First-principles data

Calculations on tetragonal Sr<sub>3</sub>Ti<sub>2</sub>RuO<sub>9</sub> [No. 123] with DFT (LDA) (remark: doubtful: it includes the strain energy of another functional's geometry) yield an energy of formation of -3.14 eV per atom.

Calculations on orthorhombic RbMn<sub>4</sub>VO<sub>7</sub> [No. 36] with PBE+U yield an energy of formation of -2.02 eV per atom.